{"compound": "the gas-phase addition VOCl3 + SiH4 → VH(SiH3O)Cl3", "method": "r2SCAN-D4//ωB97X-D3(BJ)", "remark": "not checked against measurements", "ΔH‡(298 K) relative to separated reactants on the singlet surface [kJ/mol]": 98.9}
{"compound": "gas-phase conversion of SiF4 to SiClF3 via protonolysis by HCl with release of HF", "method": "ωB97M-V//ωB97X-D3(BJ)", "remark": "this method missed its lab check on activation energies", "ΔH‡(298 K) relative to separated reactants on the singlet surface [kJ/mol]": 153.0}
{"compound": "silylation channel of the gas-phase CuCl + SiHCl3 reaction leading to Cu(SiCl3) + HCl", "method": "ωB97M-V//ωB97X-D3(BJ)", "remark": "not checked against measurements", "ΔH‡(298 K) relative to separated reactants on the singlet surface [kJ/mol]": 85.8}
{"compound": "gas-phase reaction SiMe(NMe2)3 + HF → SiF(NMe2)3 + CH4", "method": "ωB97M(2)//PBE0-D3(BJ)", "remark": "not checked against measurements; the barrier from the reactants' complex may be much higher", "ΔH^‡ at 298 K for one step, referenced to isolated reactants [kJ/mol]": 151.1}